First-principles data

HfZn2Al (P4/mmm) by r²SCAN -> volumetric mass density 8.66 g/cm^3, formation energy ΔE_cp relative to the most competing phases -10 meV per atom, cohesive energy E_c 3.58 eV/atom, electronic density of states at the Fermi level N(E_F) 0.27 per eV per atom